Computed values

* tetragonal Nb4N3 in I4/mmm, No. 139, Nb vacancy migration, self-diffusion, rich limits set by the pure elements or spontaneous vacancies, ignoring other compounds: PBEsol on r2SCAN geometries (remark: the same calculation in r2SCAN missed its lab check; diffusion in real samples may be far faster) Nb-rich activation energy for diffusion via equilibrium vacancies 5.35 eV, N-rich activation energy for diffusion via equilibrium vacancies 3.31 eV
* hexagonal TaSi2 in P6222, No. 180, Ni diffusing by the vacancy mechanism, on Ta's site, paired with a vacancy of Ta, rich limits set by the pure elements or spontaneous vacancies, ignoring other compounds: DFT-r2SCAN (remark: this method missed its lab check; an upper bound; diffusion in real samples may be far faster) Ta-rich activation energy for diffusion via equilibrium vacancies 8.53 eV, Si-rich activation energy for diffusion via equilibrium vacancies 7.15 eV
* hexagonal AlTi2N in P63/mmc, No. 194, Al vacancy migration, self-diffusion: RPBE on r2SCAN geometries (remark: the same calculation in r2SCAN missed its lab check; diffusion in real samples may be far faster) equilibrium-vacancy diffusion activation energy with μ_Al set to bulk Al 3.65 eV
* cubic ScAl3 in Pm-3m, No. 221, Li diffusing by the vacancy mechanism, on Al's site, paired with a vacancy of Al, rich limits set by the pure elements or spontaneous vacancies, ignoring other compounds: PBEsol on r2SCAN geometries (remark: the same calculation in r2SCAN missed its lab check; diffusion in real samples may be far faster) Al-rich activation energy for diffusion via equilibrium vacancies 2.70 eV, Sc-rich activation energy for diffusion via equilibrium vacancies 2.07 eV
* W in Pm-3n, Cu migration by the vacancy mechanism, on W's site, paired with a vacancy of W: PBEsol on r2SCAN geometries (remark: the same calculation in r2SCAN missed its lab check on differences between solutes) activation energy of diffusion with equilibrium vacancies 6.57 eV, Q at fixed vacancy concentration 2.82 eV
* trigonal V2N in P-31m, No. 162, Cu diffusing by the vacancy mechanism, on V's site, paired with a vacancy of V, rich limits set by the pure elements or spontaneous vacancies, ignoring other compounds: optB86b-vdW on r2SCAN geometries (remark: the same calculation in r2SCAN missed its lab check; diffusion in real samples may be far faster) V-rich activation energy for diffusion via equilibrium vacancies 5.27 eV, N-rich activation energy for diffusion via equilibrium vacancies 3.62 eV
* orthorhombic TiSi2 in Fddd, No. 70, La diffusing by the vacancy mechanism, on Si's site, paired with a vacancy of Si, axes a < b < c, rich limits set by the pure elements or spontaneous vacancies, ignoring other compounds: DFT-r2SCAN (remark: this method missed its lab check; may not be converged with the cell's size; diffusion in real samples may be far faster) Ti-rich activation energy for diffusion via equilibrium vacancies 1.88 eV, Si-rich activation energy for diffusion via equilibrium vacancies 2.67 eV
* tetragonal Mo2N in I41/amd, No. 141, W diffusing by the vacancy mechanism, on Mo's site, paired with a vacancy of Mo, rich limits set by the pure elements or spontaneous vacancies, ignoring other compounds: optB86b-vdW on r2SCAN geometries (remark: the same calculation in r2SCAN missed its lab check; the host's order may not be its lowest; the perfect host can distort, which makes this less sure; may not be converged with the cell's size; a lower path may be missing; diffusion in real samples may be far faster) Mo-rich activation energy for diffusion via equilibrium vacancies 3.19 eV, N-rich activation energy for diffusion via equilibrium vacancies 2.94 eV
* hexagonal Hf in P63/mmc, No. 194, Cu diffusing by the vacancy mechanism, on Hf's site, paired with a vacancy of Hf: optB86b-vdW on r2SCAN geometries (remark: the same calculation in r2SCAN missed its lab check on differences between solutes) activation energy of diffusion with equilibrium vacancies 3.00 eV, Q at fixed vacancy concentration 0.68 eV
* cubic AlRu in Pm-3m, No. 221, Mn diffusing by the vacancy mechanism, on Ru's site, paired with a vacancy of Ru, rich limits set by the pure elements or spontaneous vacancies, ignoring other compounds: PBEsol on r2SCAN geometries (remark: the same calculation in r2SCAN missed its lab check; an upper bound; diffusion in real samples may be far faster) Ru-rich activation energy for diffusion via equilibrium vacancies 4.08 eV, Al-rich activation energy for diffusion via equilibrium vacancies 2.82 eV
* cubic TiN in Fm-3m, No. 225, Cu diffusing by the vacancy mechanism, on N's site, paired with a vacancy of N, rich limits set by the pure elements or spontaneous vacancies, ignoring other compounds: PBEsol on r2SCAN geometries (remark: the same calculation in r2SCAN missed its lab check; diffusion in real samples may be far faster) Ti-rich activation energy for diffusion via equilibrium vacancies 2.79 eV, N-rich activation energy for diffusion via equilibrium vacancies 5.33 eV
* hexagonal Ru in P63/mmc, No. 194, Co diffusing by the vacancy mechanism, on Ru's site, paired with a vacancy of Ru: RPBE on r2SCAN geometries (remark: the same calculation in r2SCAN missed its lab check on differences between solutes) activation energy of diffusion with equilibrium vacancies 4.46 eV, Q at fixed vacancy concentration 1.82 eV